[ωB97M-V/SMD//B3LYP-D4] Ge–H bond scission by OH⁻(aq) in the SiGe model cluster Ge(SiH3)2(OH)–H, 3 additional explicit H₂O, etchant at 1 mol L⁻¹, associative reaction path (remark: this method missed its lab check; rough, as its top isn't a saddle; ωB97M-V's barriers for Ge and SiGe are far above those from measured etch rates): ΔG‡ at 25 °C (maximum rise in G from the reactants or any prior minimum) = 97.1 kJ mol⁻¹, base-10 logarithm of the per-bond Eyring rate in s⁻¹ at 25 °C and an etchant concentration of 1 mol L⁻¹ = -4.2, log k2 (Eyring, per bond, k2 in M⁻¹ s⁻¹, 25 °C, infinite dilution) = -4.2
[DLPNO-CCSD(T)/CBS//B3LYP-D4 plus ωB97M-V/SMD solvation] Si–O bond rupture in Si(OH)3-OH on reaction with NH3 in aqueous medium, associative alternative to the lowest reaction path identified, at 1 M etchant with 3 more explicit waters (remark: this method missed its lab check): ΔG‡ at 25 °C (maximum rise in G from the reactants or any prior minimum) = 123.4 kJ mol⁻¹
[r²SCAN-D4/SMD//B3LYP-D4] the aqueous cleavage of the Ti-N bond of Ti(OOH)(OH)2-NHTi(OH)3 (a cluster model of titanium nitride in peroxide) by H2O2 (keeping its O-O bond), 3 further explicit waters, etchant at 1 mol/L, a path on which the metal first binds the new group (remark: this method missed its lab check; the metal has fewer neighbors than in many solids, so may react far more easily than its film; the metal may hold too few waters; ωB97M-V's barriers on metals are below measured ones; forms with a further bridge, which can be much lower, were left out): ΔG‡ at 25 °C (maximum rise in G from the reactants or any prior minimum) = 61.4 kJ mol⁻¹, base-10 logarithm of the per-bond Eyring rate in s⁻¹ at 25 °C and an etchant concentration of 1 mol L⁻¹ = 2.0
[LC-ωPBE-D3(BJ)/SMD//B3LYP-D4] aqueous cleavage of the In-O bond of In(OH)2(H2O)-OZn(OH)(H2O)2 (a cluster model of an oxide of In, Ga, Zn or Sn, such as IGZO or ITO) by HCl, pathway with the new ligand coordinating to the metal first, 3 additional explicit waters, preformed etchant complex at 1 mol/L (remark: this method missed its lab check; the metal has fewer neighbors than in many solids, so may react far more easily than its film; the metal may hold too few waters; ωB97M-V's barriers on metals are below measured ones; forms with a further bridge, which can be much lower, were left out): ΔG‡ at 25 °C (maximum rise in G from the reactants or any prior minimum) = 27.3 kJ mol⁻¹, decadic logarithm of the Eyring–Polanyi rate per bond in s⁻¹ at 25 °C with the pre-formed etchant complex at 1 mol dm⁻³ = 8.0
[LC-ωPBE-D3(BJ)/SMD//B3LYP-D4] aqueous oxidation of the Ge-Ge bond of GeH2(GeH3)-GeH3 (a cluster model of germanium) by H2O2 with HF, 1 mol dm⁻³ preassociated etchant, 3 further water molecules treated explicitly, oxidation in one elementary step (remark: this method missed its lab check; B3LYP-D4 and ωB97M-V disagree, so the saddle may be misplaced; ωB97M-V's barriers for Ge and SiGe are far above those from measured etch rates): ΔG‡ at 25 °C (maximum rise in G from the reactants or any prior minimum) = 196.3 kJ mol⁻¹, decadic logarithm of the Eyring–Polanyi rate per bond in s⁻¹ at 25 °C with the pre-formed etchant complex at 1 mol dm⁻³ = -21.6
[r²SCAN-D4/SMD//B3LYP-D4] water-induced splitting of the Si–N linkage of Si(NH2)2F-NHSiH3 (a molecular model of silicon nitride) in aqueous media, associative pathway in pure water, 4 extra explicit H2O (remark: this method missed its lab check; ωB97M-V's Si-N barriers are far below those from measured etch rates): ΔG‡ at 25 °C (maximum rise in G from the reactants or any prior minimum) = 45.0 kJ mol⁻¹, log10 k (Eyring, per bond, k in s⁻¹, 25 °C, pure water) = 4.9
[r²SCAN-D4/SMD//B3LYP-D4] aqueous cleavage of the Si-O bond of Si(CH=CH2)(OH)2-OSiH3 (a cluster model of a low-k film or a silane's monolayer) by HF, 3 additional explicit H₂O, etchant at 1 mol L⁻¹, associative reaction path (remark: this method missed its lab check): ΔG‡ at 25 °C (maximum rise in G from the reactants or any prior minimum) = 43.2 kJ mol⁻¹, base-10 logarithm of the per-bond Eyring rate in s⁻¹ at 25 °C and an etchant concentration of 1 mol L⁻¹ = 5.2
[LC-ωPBE-D3(BJ)/SMD//B3LYP-D4] aqueous H3PO4 etch reaction that breaks the Al-O bond of [Al(OH)3-OSi(OH)3]⁻ (Al-silicate model cluster), 3 additional explicit waters, etchant concentration 1 mol L⁻¹, via initial coordination of the entering ligand to the metal, not the lowest route located (remark: this method missed its lab check; the metal has fewer neighbors than in many solids, so may react far more easily than its film; the metal may hold too few waters; ωB97M-V's barriers on metals are below measured ones; forms with a further bridge, which can be much lower, were left out): ΔG‡ at 25 °C (maximum rise in G from the reactants or any prior minimum) = 44.6 kJ mol⁻¹
[LC-ωPBE-D3(BJ)/SMD//B3LYP-D4] the aqueous cleavage of the Sn-O bond of Sn(OH)3-OSn(OH)3 (a cluster model of SnO2) by HF2⁻, no further explicit waters, etchant at 1 mol/L, an alternative to the lowest path found, a path on which the metal first binds the new group (remark: this method missed its lab check; the metal has fewer neighbors than in many solids, so may react far more easily than its film; the metal may hold too few waters; with so few waters the separated reactants lie too high, so the etchant seems too reactive; ωB97M-V's barriers on metals are below measured ones; forms with a further bridge, which can be much lower, were left out): ΔG‡ at 25 °C (maximum rise in G from the reactants or any prior minimum) = 106.0 kJ mol⁻¹
[ωB97M-V/SMD//B3LYP-D4] Si-Cl bond breaking in SiCl(OH)2-Cl (etchant: HF, solvent: water), plus 3 explicit H2O, etchant conc. 1 M, proceeding directly with no adduct on a path other than the lowest found (remark: this method missed its lab check): ΔG‡ at 25 °C (maximum rise in G from the reactants or any prior minimum) = 50.3 kJ mol⁻¹
[PBE0-D3(BJ)/SMD//B3LYP-D4] the aqueous cleavage of the Si-O bond of Si(OPO(OH)2)(OSiH3)2-OSiH3 (a cluster model of SiO2) by acid hydrolysis with H3O⁺, 3 further explicit waters, etchant at 1 mol/L, associative path (remark: this method missed its lab check; probably too high, as the hydronium must stay beside the bond): ΔG‡ at 25 °C (maximum rise in G from the reactants or any prior minimum) = 68.1 kJ mol⁻¹, base-10 logarithm of the per-bond Eyring rate in s⁻¹ at 25 °C and an etchant concentration of 1 mol L⁻¹ = 0.9
[ωB97M-V/C-PCM//B3LYP-D4] H2SO4-aided reaction of Si(NH2)3-NH2 (SiN cluster model) with liquid water to break the Si-N bond, with 3 extra water molecules treated explicitly, 1 mol L⁻¹ preassembled etchant, via an associative pathway (remark: this method missed its lab check; ωB97M-V's Si-N barriers are far below those from measured etch rates): largest free energy barrier at 25 °C measured from the reactants or any preceding on- or off-pathway minimum = 42.0 kJ mol⁻¹, decadic logarithm of the Eyring–Polanyi rate per bond in s⁻¹ at 25 °C with the pre-formed etchant complex at 1 mol dm⁻³ = 5.4